Simulation summary

ZnHgTi2O6 (R3) by CAM-B3LYP (remark: doubtful: the cell and its end members may not have kept one structure) → mixing energy relative to ZnTiO3 and HgTiO3 in the R-3 structure 19.45 meV per atom